DFT results

clean TiN(100) slab, F atom (bonded to Ti of the surface) of reacted hexafluoroacetylacetone (enol) (split into C5H2F5O2 (on Ti) and F (on Ti)), at a coverage of 0.86/nm² by PBEsol ΔSCF on r²SCAN+rVV10 geometries (remark: not checked against measurements; other products may be lower) → core-level F 1s binding-energy shift (relative to F bonded to C in gaseous Hhfac, a mean over 3 such atoms, after adding the adsorbate-free surface's work function) -7.74 eV
AlN(10-10) with 1 ML of NH2 on Al and 1 ML of H on N (1 ML = one per top-layer atom of that element), F atom (in F5W; bonded to W; accepting an H bond from N) of reacted WF6 (split into F5H2NW (with NH2 from the slab, on N) and F (on Al)), at a coverage of 1.08/nm² by HSE06 ΔSCF on r²SCAN+rVV10 geometries (remark: not checked against measurements; other products may be lower) → chemical shift ΔEb of the fluorine 1s binding energy relative to fluorine bonded to tungsten in WF6 vapour -3.74 eV
monoclinic hafnia in P2_1/c, F_O-Ti_Hf, charge +1, on the O site with 3 Hf at 2.04 to 2.14 Å, atom: F with 1 Ti at 2.14 Å, 2 Hf at 2.18 to 2.27 Å and 6 O at 2.48 to 2.76 Å, part of the defect by PBEsol ΔSCF on r²SCAN geometries (remark: such values missed their lab check, which had only other elements) → F 1s binding energy minus that of fluorine substituting for oxygen in charge state +1 -0.49 eV
bare Cu(111), F atom (bonded to Si; one of 3 alike) of intact adsorbed SiF3, coverage 1.14 per nm² by PBEsol ΔSCF on r²SCAN+rVV10 geometries (remark: not checked against measurements) → F 1s binding energy shift relative to F bonded to H in gas-phase HF (work function of the adsorbate-free surface added) -3.93 eV
H-terminated Si(100)-(2×1) (one H per dimer atom), F atom (in C4F5; bonded to C; F-C 1.36 Å) of reacted hexafluorobutadiene (split into C4F5 (on Si) and F (on Si)), at a coverage of 0.85/nm² by PBEsol ΔSCF on r²SCAN+rVV10 geometries (remark: not checked against measurements; other products may be lower) → F 1s core-electron binding-energy shift relative to molecular C4F6 in the gas phase, F bound to C at 1.35 Å -1.96 eV
O(2×2)/Ru(0001) surface with hcp-site O at 1/4 ML coverage, F atom (bonded to Ru of the surface; one of 3 alike) of reacted ClF3 (split into Cl (on Ru) and 3 × F (on Ru)), at a coverage of 0.99/nm² by RPBE ΔSCF on r²SCAN+rVV10 geometries (remark: not checked against measurements; other products may be lower) → ΔEB(F 1s) + Φ(adsorbate-free surface), relative to the average over 3 F bonded to Cl in gaseous ClF3 -5.89 eV
rutile TiO2 in P42/mnm, F on O's site next to a vacancy of O, charge +3, atom: F with 3 Ti at 2.07 to 2.17 Å and 3 O at 2.59 to 2.65 Å, part of the defect by r²SCAN ΔSCF (remark: such values missed their lab check, which had only other elements) → F 1s binding energy minus that of fluorine substituting for oxygen in charge state +1 0.11 eV, initial-state term of ΔEB(F 1s) (reference: F on the O site, defect charge +1) 0.12 eV, final-state contribution to the F 1s core-level shift relative to F on the O site in charge state +1 -0.01 eV
bare Si0.5Ge0.5(100), with buckled dimers (p(2×2)), F atom (bonded to Si of the surface) of reacted SiF4 (split into F3Si (on Ge) and F (on Si)), coverage 0.82 per nm² by r²SCAN ΔSCF on r²SCAN+rVV10 geometries (remark: not checked against measurements; one random arrangement of the alloy; other products may be lower) → chemical shift ΔEb of the fluorine 1s binding energy relative to fluorine bonded to silicon in SiF4 vapour -4.17 eV, initial-state component of the F 1s binding energy shift with respect to F bound to Si in gaseous SiF4 -1.03 eV, F 1s BE shift due to final-state effects, referenced to F bound to Si in SiF4 vapor -3.14 eV
zircon-type hafnium silicate, F_O-N_O, charge 0, atom: F with 1 Si at 1.72 Å and 2 Hf at 2.20 to 2.60 Å, part of the defect by HSE06 ΔSCF on r²SCAN geometries (remark: such values missed their lab check, which had only other elements) → F 1s binding energy minus that of fluorine substituting for oxygen in charge state +1 -0.96 eV
clean NiAl(110) slab, F atom (bonded to 2 Al of the surface) of reacted hexafluorobutadiene (split into 2 × F (on Al) and C4F4 (on Al and Ni)), at a coverage of 1.08/nm² by PBEsol ΔSCF on r²SCAN+rVV10 geometries (remark: not checked against measurements; other products may be lower) → ΔEB(F 1s) + Φ(adsorbate-free surface), relative to gaseous C4F6 F bonded to C at 1.35 Å -3.93 eV
alpha-quartz GeO2 in P3121, Al on Ge's site next to F on O's site, charge 0, atom: F with 1 Ge at 1.82 Å and 1 Al at 1.87 Å, part of the defect by HSE06 ΔSCF on r²SCAN geometries (remark: such values missed their lab check, which had only other elements) → F 1s binding energy minus that of fluorine substituting for oxygen in charge state +1 -0.67 eV
bare β-Si3N4(0001), F atom (in CHF; bonded to C) of reacted CHF3 (split into CHF (on N) and 2 × F (on Si)), coverage 0.67 per nm² by HSE06 ΔSCF on r²SCAN+rVV10 geometries (remark: not checked against measurements; the surface is metastable, as it has a lower form; other products may be lower; less sure, as electrons probably drifted into a level that the hole pulls down) → chemical shift ΔEb of the fluorine 1s binding energy relative to fluorine bonded to carbon in CHF3 vapour -0.67 eV
clean GaN(10-10) slab, F atom (bonded to W; F-W 1.84 Å; one of 2 alike) of intact adsorbed WF6, at a coverage of 1.01/nm² by PBEsol ΔSCF on r²SCAN+rVV10 geometries (remark: not checked against measurements; partly dissociated, with a bond stretched by over 18%; less sure, as electrons probably drifted into a level that the hole pulls down) → chemical shift ΔEb of the fluorine 1s binding energy relative to fluorine bonded to tungsten in WF6 vapour -3.09 eV
bare MgO(100), F atom (bonded to B) of intact adsorbed BF3, coverage 0.71 per nm² by PBEsol ΔSCF on r²SCAN+rVV10 geometries (remark: not checked against measurements) → chemical shift ΔEb of the fluorine 1s binding energy relative to fluorine bonded to boron in BF3 vapour -3.97 eV
α-SnO in P4/nmm, F on O's site next to N on O's site, charge 0, atom: F with 4 Sn at 2.30 to 2.44 Å, 3 O at 2.57 to 2.64 Å and 1 N at 2.75 Å, part of the defect by HSE06 ΔSCF on r²SCAN geometries (remark: such values missed their lab check, which had only other elements) → F 1s binding energy minus that of fluorine substituting for oxygen in charge state +1 -0.24 eV
alpha-beryllium oxide, F_O-F_O, charge -2, atom: F with 2 Be at 1.52 to 1.68 Å, part of the defect by PBEsol ΔSCF on r²SCAN geometries (remark: such values missed their lab check, which had only other elements) → F 1s binding energy minus that of fluorine substituting for oxygen in charge state +1 -4.36 eV
a-SiO2 with CH3 bonded to surface Si at 4.1 groups/nm², F atom (bonded to Si of the surface) of adsorbed atomic F, at a coverage of 0.69/nm² by HSE06 ΔSCF on r²SCAN+rVV10 geometries (remark: not checked against measurements; one small patch, and a learned potential made the glass; at best metastable, as a reacted form is lower) → chemical shift ΔEb of the fluorine 1s binding energy relative to fluorine bonded to hydrogen in HF vapour -3.62 eV
bare W(110), F atom (bonded to 2 W of the surface) of reacted ClF3 (split into Cl (on W) and 3 × F (on W)), coverage 0.88 per nm² by PBEsol ΔSCF on r²SCAN+rVV10 geometries (remark: not checked against measurements; other products may be lower) → ΔEB(F 1s) + Φ(adsorbate-free surface), relative to the average over 3 F bonded to Cl in gaseous ClF3 -3.67 eV